Computed values

a-InGaZnO (In:Ga:Zn = 3:2:1), In atom (bonded to 5 O; 3.64 Å from the defect) at an O vacancy holding one H (charge +1; as H on metal; the missing O was bonded to 1 In, 1 Ga and 1 Zn; nearest metals Ga at 1.8 Å, Zn at 1.9 Å, In at 2.3 Å, Ga at 3.2 Å and Ga at 3.5 Å) by HSE06 on r²SCAN geometries (remark: such values missed their lab check, which had only other elements; a learned potential made the glass; the sign means little, as η is near 1) → quadrupole coupling C_Q of ¹¹⁵In 155 MHz
amorphous oxide of In and Zn in the atomic ratio 5:1, In atom (bonded to 6 O; 2.81 Å from the defect) at interstitial H (charge +1; as a hydroxyl; nearest metals In at 2.4 Å, In at 2.6 Å, Zn at 2.8 Å, In at 2.8 Å and In at 2.8 Å) by LAK on r²SCAN geometries (remark: such values missed their lab check, which had only other elements; a learned potential made the glass) → quadrupole coupling C_Q of ¹¹⁵In 166 MHz
amorphous In2O3, In atom (bonded to 5 O; 3.95 Å from the defect) at an O vacancy with one H 3.8 Å away (charge -1; as H on metal; the missing O was bonded to 3 In; the metals nearest to the vacant site are In at 1.8 Å, In at 1.9 Å, In at 2.2 Å, In at 3.5 Å and In at 3.5 Å) by LAK on r²SCAN geometries (remark: such values missed their lab check, which had only other elements; a learned potential made the glass; it may ionize in a larger cell; metals trap two of the electrons, and in HSE06 such forms are almost never as stable as charge +1) → quadrupole coupling C_Q of ¹¹⁵In 224 MHz
amorphous oxide of In and Zn in the atomic ratio 1:1, In atom (bonded to 6 O at 2.07 to 2.62 Å), pristine, quenched model 7 by HSE06 on r²SCAN geometries (remark: such values missed their lab check, which had only other elements; a learned potential made the glass) → quadrupole coupling C_Q of ¹¹⁵In 293 MHz
amorphous oxide of In and Ga in the atomic ratio 2:1, In atom (bonded to 6 O; to 5 O without the defect; 2.53 Å from the defect) at interstitial H (charge +1; as a hydroxyl; nearest metals In at 2.5 Å, In at 2.5 Å, In at 2.8 Å, In at 3.0 Å and In at 3.1 Å) by LAK on r²SCAN geometries (remark: such values missed their lab check, which had only other elements; a learned potential made the glass) → quadrupole coupling C_Q of ¹¹⁵In 282 MHz
a-InGaZnO (In:Ga:Zn = 2:1:2), In atom (bonded to 5 O; 3.65 Å from the defect) at an O vacancy with one H 3.2 Å away (charge -1; as H on metal; the missing O was bonded to 1 In, 1 Ga and 2 Zn; the metals nearest to the vacant site are Ga at 1.5 Å, In at 1.9 Å, Zn at 2.2 Å, In at 3.0 Å and In at 3.6 Å) by DFT (r2SCAN) (remark: such values missed their lab check, which had only other elements; a learned potential made the glass; metals trap two of the electrons, and in HSE06 such forms are almost never as stable as charge +1) → quadrupole coupling C_Q of ¹¹⁵In 258 MHz, field-gradient asymmetry η 0.26
amorphous In-Ga-Zn oxide (In:Ga:Zn = 4:1:1), In atom (bonded to 6 O; to 5 O without the defect; 2.95 Å from the defect) at interstitial H (charge -1; as a hydroxyl; nearest metals Zn at 2.4 Å, In at 2.6 Å, In at 2.7 Å, In at 3.0 Å and In at 3.3 Å) by LAK on r²SCAN geometries (remark: such values missed their lab check, which had only other elements; a learned potential made the glass; metals trap two of the electrons, and in HSE06 such forms are almost never as stable as charge +1; includes a lasting rearrangement of the glass) → quadrupole coupling C_Q of ¹¹⁵In 279 MHz
amorphous oxide of In and Zn in the atomic ratio 1:2, In atom (bonded to 6 O at 2.09 to 2.38 Å), pristine, quenched model 4 by HSE06 on r²SCAN geometries (remark: such values missed their lab check, which had only other elements; a learned potential made the glass) → quadrupole coupling C_Q of ¹¹⁵In 226 MHz
amorphous oxide of In and Ga in the atomic ratio 1:2, In atom (bonded to 6 O; 3.92 Å from the defect) at interstitial H (charge +1; as a hydroxyl; nearest metals In at 2.5 Å, In at 2.5 Å, In at 2.7 Å, Ga at 2.7 Å and Ga at 2.7 Å) by DFT (r2SCAN) (remark: such values missed their lab check, which had only other elements; a learned potential made the glass) → quadrupole coupling C_Q of ¹¹⁵In 323 MHz, field-gradient asymmetry η 0.21
amorphous oxide of In and Zn in the atomic ratio 2:1, In atom (with a share of the trapped electrons; neighbours O at 2.08, 2.25, 2.36 and 2.49 Å; nearest metal Zn at 2.76 Å; 1.8 Å from the defect) at an O vacancy with one H 4.4 Å away (charge -1; as H on metal; the missing O was bonded to 2 In and 2 Zn; the metals nearest to the vacant site are In at 1.8 Å, In at 2.0 Å, Zn at 2.2 Å, Zn at 3.2 Å and In at 3.5 Å) by HSE06 on r²SCAN geometries (remark: such values missed their lab check, which had only other elements; a learned potential made the glass; the structure isn't a minimum in HSE06; it may ionize in a larger cell; metals trap two of the electrons, and in HSE06 such forms are almost never as stable as charge +1) → quadrupole coupling C_Q of ¹¹⁵In -273 MHz, field-gradient asymmetry η 0.60
amorphous oxide of In and Ga in the atomic ratio 3:1, In atom (bonded to 6 O; 3.86 Å from the defect) at an O vacancy with one H 2.3 Å away (charge -1; as H on metal; the missing O was bonded to 3 In; the metals nearest to the vacant site are In at 1.3 Å, In at 2.0 Å, In at 2.5 Å, In at 3.7 Å and In at 3.8 Å) by HSE06 on r²SCAN geometries (remark: such values missed their lab check, which had only other elements; a learned potential made the glass; the structure isn't a minimum in HSE06; it may ionize in a larger cell; metals trap two of the electrons, and in HSE06 such forms are almost never as stable as charge +1) → quadrupole coupling C_Q of ¹¹⁵In 140 MHz
a-InGaZnO (In:Ga:Zn = 5:1:6), In atom (bonded to 5 O; 3.18 Å from the defect) at an O vacancy holding one H (charge -1; as H on metal; the missing O was bonded to 3 In and 1 Zn; nearest metals Zn at 1.7 Å, In at 1.9 Å, In at 2.7 Å, Zn at 3.1 Å and In at 3.2 Å) by HSE06 on r²SCAN geometries (remark: such values missed their lab check, which had only other elements; a learned potential made the glass; metals trap two of the electrons, and in HSE06 such forms are almost never as stable as charge +1) → quadrupole coupling C_Q of ¹¹⁵In -199 MHz
amorphous In-Ga-Zn oxide (In:Ga:Zn = 3:1:1), In atom (bonded to 5 O; 2.98 Å from the defect) at interstitial H (charge -1; as a hydroxyl; nearest metals In at 2.4 Å, In at 2.7 Å, In at 2.7 Å, In at 3.0 Å and Ga at 3.2 Å) by HSE06 on r²SCAN geometries (remark: such values missed their lab check, which had only other elements; a learned potential made the glass; the structure isn't a minimum in HSE06; it may ionize in a larger cell; metals trap two of the electrons, and in HSE06 such forms are almost never as stable as charge +1) → quadrupole coupling C_Q of ¹¹⁵In 221 MHz
amorphous oxide of In and Ga in the atomic ratio 1:5, In atom (bonded to 6 O; 3.67 Å from the defect) at an O vacancy holding two H (charge 0; as two H on metals; the missing O was bonded to 3 Ga; nearest metals Ga at 2.0 Å, Ga at 2.1 Å, Ga at 2.5 Å, Ga at 3.4 Å and In at 3.5 Å) by LAK on r²SCAN geometries (remark: such values missed their lab check, which had only other elements; a learned potential made the glass) → quadrupole coupling C_Q of ¹¹⁵In -257 MHz
amorphous In-Ga-Zn oxide (In:Ga:Zn = 10:1:1), In atom (bonded to 6 O; 3.78 Å from the defect) at interstitial H (charge -1; as a hydroxyl; nearest metals In at 2.7 Å, In at 2.8 Å, Zn at 2.9 Å, In at 3.2 Å and In at 3.3 Å) by LAK on r²SCAN geometries (remark: such values missed their lab check, which had only other elements; a learned potential made the glass; it may ionize in a larger cell; metals trap two of the electrons, and in HSE06 such forms are almost never as stable as charge +1) → quadrupole coupling C_Q of ¹¹⁵In -318 MHz
amorphous In-Zn oxide (In:Zn = 1:3), In atom (with a share of the trapped electrons; neighbours O at 2.11, 2.31, 2.34 and 2.34 Å; nearest metal Zn at 2.61 Å; 2.2 Å from the defect) at an O vacancy holding one H (charge -1; as H on metal; the missing O was bonded to 1 In and 3 Zn; nearest metals Zn at 1.9 Å, Zn at 2.1 Å, Zn at 2.1 Å, In at 2.2 Å and Zn at 3.1 Å) by DFT (r2SCAN) (remark: such values missed their lab check, which had only other elements; a learned potential made the glass; it may ionize in a larger cell; metals trap two of the electrons, and in HSE06 such forms are almost never as stable as charge +1) → quadrupole coupling C_Q of ¹¹⁵In -247 MHz, field-gradient asymmetry η 0.35
a-InGaZnO (In:Ga:Zn = 2:3:1), In atom (bonded to 4 O and 1 H; to 4 O without the defect; 2.40 Å from the defect) at an O vacancy holding one H (charge +1; as H on metal; the missing O was bonded to 3 In; nearest metals In at 2.0 Å, In at 2.1 Å, In at 2.4 Å, Ga at 3.1 Å and Zn at 3.3 Å) by LAK on r²SCAN geometries (remark: such values missed their lab check, which had only other elements; a learned potential made the glass) → quadrupole coupling C_Q of ¹¹⁵In 408 MHz
a-InGaZnO (In:Ga:Zn = 2:1:3), In atom (bonded to 6 O at 2.08 to 2.48 Å), pristine, quenched model 6 by HSE06 on r²SCAN geometries (remark: such values missed their lab check, which had only other elements; a learned potential made the glass) → quadrupole coupling C_Q of ¹¹⁵In -217 MHz
amorphous In-Zn oxide (In:Zn = 1:5), In atom (bonded to 6 O; 2.92 Å from the defect) at interstitial H (charge -1; as a hydroxyl; nearest metals Zn at 2.5 Å, Zn at 2.5 Å, Zn at 2.6 Å, Zn at 2.7 Å and In at 2.9 Å) by DFT (r2SCAN) (remark: such values missed their lab check, which had only other elements; a learned potential made the glass; it may ionize in a larger cell; metals trap two of the electrons, and in HSE06 such forms are almost never as stable as charge +1; includes a lasting rearrangement of the glass) → quadrupole coupling C_Q of ¹¹⁵In -145 MHz, field-gradient asymmetry η 0.62
a-InGaZnO (In:Ga:Zn = 1:2:1), In atom (bonded to 5 O; 3.59 Å from the defect) at an O vacancy holding two H (charge 0; as two H on metals; the missing O was bonded to 2 Ga and 1 Zn; nearest metals Ga at 1.7 Å, Zn at 2.6 Å, Ga at 2.6 Å, Ga at 3.1 Å and Ga at 3.1 Å) by LAK on r²SCAN geometries (remark: such values missed their lab check, which had only other elements; a learned potential made the glass; includes a lasting rearrangement of the glass) → quadrupole coupling C_Q of ¹¹⁵In -109 MHz
a-InGaZnO (In:Ga:Zn = 1:4:1), In atom (bonded to 5 O; to 4 O without the defect; 2.05 Å from the defect) at an O vacancy holding one H (charge +1; as H on metal; the missing O was bonded to 1 In and 2 Ga; nearest metals Ga at 2.0 Å, In at 2.1 Å, Ga at 2.2 Å, Ga at 3.1 Å and In at 3.6 Å) by LAK on r²SCAN geometries (remark: such values missed their lab check, which had only other elements; a learned potential made the glass) → quadrupole coupling C_Q of ¹¹⁵In 100 MHz
amorphous InGaZnO$_{4}$ cooled from the melt at 3 K/ps, In atom (bonded to 6 O; 3.66 Å from the defect) at interstitial H (charge +1; as a hydroxyl; nearest metals Zn at 2.3 Å, Zn at 2.4 Å, Zn at 2.5 Å, Ga at 2.6 Å and In at 2.9 Å) by HSE06 on r²SCAN geometries (remark: such values missed their lab check, which had only other elements; a learned potential made the glass; includes a lasting rearrangement of the glass) → quadrupole coupling C_Q of ¹¹⁵In 124 MHz
a-InGaZnO (In:Ga:Zn = 1:3:6), In atom (bonded to 5 O; to 6 O without the defect; 2.45 Å from the defect) at an O vacancy holding one H (charge +1; as H on metal; the missing O was bonded to 1 In, 1 Ga and 2 Zn; nearest metals Zn at 1.9 Å, Zn at 2.0 Å, Ga at 2.4 Å, In at 2.4 Å and Zn at 2.9 Å) by LAK on r²SCAN geometries (remark: such values missed their lab check, which had only other elements; a learned potential made the glass; the sign means little, as η is near 1) → quadrupole coupling C_Q of ¹¹⁵In 279 MHz